DFT results

Q: What does LDA give for tetragonal CaSnS₂ [P4/nmm, tetragonal] (relaxed from P21/m)?
A: The computed band gap is 0.46 eV.

Task: estimate the HSE06+D3(BJ) result for monoclinic C₂H₄N₂Se₂ [P2₁/c, monoclinic].
Answer: computed band gap 2.55 eV

Q: What does HSE06+D3 give for trigonal TiZr₃S₄Se₄ [P3m1, trigonal] (under uniaxial strain of -1% in the [11̄00] direction)?
A: The computed band gap is 0.81 eV.

Q: What does HSE06 give for LiIrSi2O6 [R3]?
A: The computed band gap is 4.54 eV.

Q: What does HSE06+D3(BJ) give for HfPtSe4 [P1]?
A: The computed band gap is 1.00 eV.

Task: estimate the HSE06+D3 result for GeH2ClI [Pna21] (at 2 GPa).
Answer: computed band gap 4.42 eV

Task: estimate the TASK result for tetragonal platinum(II) sulfide [P4₂/m, tetragonal].
Answer: computed band gap 0.60 eV
Experimentally, PtS (P42/mmc) has a band gap of 0.64 eV (thermal gap).

Task: estimate the HSEsol result for tetragonal BaLuTe₂F [P4/mmm, tetragonal].
Answer: computed band gap 1.52 eV

Q: What does DD-r²SCANH give for rhombohedral PbZnTe₂ [R3m, rhombohedral] (+2% biaxial (0001) strain at constant perpendicular cell length)?
A: The computed band gap is 1.17 eV.

Q: What does LDA give for orthorhombic NbGe [Immm, orthorhombic]?
A: The computed band gap is 0.00 eV.

Q: What does HSEsol give for FeRuPt4Ni4 [P4mm]?
A: The computed band gap is 0.00 eV.

Task: estimate the HSE06 result for CaNiO3 [P63mc].
Answer: computed band gap 3.07 eV

Task: estimate the HSE06 result for tetragonal AgCuZnGeTe₄ [I4̄, tetragonal] (biaxially strained by +1% in the (001) plane) (remark: doubtful).
Answer: computed band gap 0.34 eV

Task: estimate the M05-2X result for rhombohedral AuVF₆ [R3̄, rhombohedral] (under uniaxial strain of +1% in the [0001] direction).
Answer: computed band gap 5.10 eV

Task: estimate the PBE0 result for trigonal Sn₂Pb₂SSe₃ [P3m1, trigonal] (3 GPa).
Answer: computed band gap 1.64 eV

Q: What does HSE06 give for hexagonal Mn₂Co₃Ge [P6₃/mmc, hexagonal]?
A: The computed band gap is 0.00 eV.

Q: What does r2SCAN give for α-quartz SiO2 [P3221] (+1.5% shear strain between [0001] and [11-20])?
A: The computed band gap is 6.58 eV.
Experimentally, unstrained SiO2 (quartz, P3121) has a band gap of 9.0 eV (approximate).

Task: estimate the r2SCAN result for monoclinic Ga₃AlN₂As₂ [Pm, monoclinic].
Answer: computed band gap 0.00 eV

Task: estimate the HSE06 result for Ca3ScNSb2 [Immm] (+1% uniaxial strain along [010], other dimensions held).
Answer: computed band gap 0.41 eV

Q: What does PBEsol give for tetragonal BTO [I4/m, tetragonal]?
A: The computed band gap is 2.63 eV.
Experimentally, BaTiO3 (P4mm) has a band gap of 3.3 eV (n-type).

Q: What does PBEsol+DMFT give for monoclinic TiMnTe₄ [C2/m, monoclinic] (4 GPa)?
A: The computed band gap is 0.00 eV.

Q: What does CAM-B3LYP give for tetragonal Na₂ZnSiSe₄ [I4̄, tetragonal]?
A: The computed band gap is 5.90 eV.

Q: What does HSE06 give for tetragonal Zr₃GeO₈ [I4̄2m, tetragonal]?
A: The computed band gap is 5.77 eV.

Q: What does HSE06 give for monoclinic Pb₃Zn₂Sn₃S₈ [Cm, monoclinic] (remark: doubtful: the gap is so narrow that the bands may be crossed or inverted)?
A: The computed band gap is 0.14 eV.

Q: What does PBEsol give for Nb4VC4 [I4/m]?
A: The computed band gap is 0.00 eV.

Task: estimate the r2SCAN result for Sr2CuPAs [Cmc21].
Answer: computed band gap 0.00 eV

Task: estimate the HSE06 result for monoclinic Cu₂NiO₂ [C2/c, monoclinic] (90° spin spiral) (remark: doubtful).
Answer: computed band gap 1.74 eV

Task: estimate the HSE06 result for orthorhombic VAu₂ [Cmcm, orthorhombic] (biaxially strained by +1.2% in the (010) plane).
Answer: computed band gap 0.00 eV

Task: estimate the HSE06+D3(BJ) result for orthorhombic Ta₃ReS₆Se₂ [Imm2, orthorhombic].
Answer: computed band gap 0.00 eV

Task: estimate the PBEsol+DMFT result for orthorhombic Fe₅CoGa₂ [Pbam, orthorhombic] (under uniaxial strain of -1.5% in the [100] direction).
Answer: computed band gap 0.00 eV

Task: estimate the PBEsol result for rhombohedral Al₂B₃P₄As [R3m, rhombohedral] (biaxially strained by -2% in the (0001) plane).
Answer: computed band gap 0.00 eV

Q: What does r2SCAN give for Cs2CuTe2 [C2/m] (on the lattice of Cs2PdTe2)?
A: The computed band gap is 0.00 eV.